Simulation summary

formula; symmetry; case; theory; remark; lowest principal value of the saddle's elastic dipole less the ground state's orientation average (positive if it expands the crystal) [eV]; middle principal value of the saddle's elastic dipole less the ground state's orientation average (positive if it expands the crystal) [eV]; highest principal value of the saddle's elastic dipole less the ground state's orientation average (positive if it expands the crystal) [eV]
cubic scandium oxide; Ia-3, cubic; tin–vacancy pair moving on the scandium sublattice, path: the lowest for long-range travel, charge -2; PBEsol; "a rival form or path lies close; not checked against measurements"; -8.5; 0.3; 13.7
zincblende indium phosphide; -; calcium–vacancy pair moving on the indium sublattice, path: the lowest for long-range travel, charge -4; HSE06; "the pair may not be bound; a rival form or path lies close; the same calculation in r2SCAN missed its lab check"; -8.2; -0.5; 2.3
θ-alumina; C2/m, monoclinic; nickel diffusing interstitially, path: the lowest for long-range travel along one line, charge 0; r2SCAN; not checked against measurements; -3.8; -1.4; 2.1
3C-SiC; F-43m; S migration by the interstitial mechanism, path: the lowest for long-range travel, charge +2; HSE06; not checked against measurements; -14.7; -6.0; 8.2